Simulation summary

MgZnF4 [Cmmm] (-2.25% biaxial strain in the (001) plane) was studied in LDA, where its longest Mg–neighbour distance in the first coordination sphere equals 1.978 angstrom. Within PBE+U, AgCoNbO$_{4}$ [P4$_{3}$22] is found to have an a-axis lattice constant of 6.465 angstrom and a lattice parameter c of 8.710 angstrom.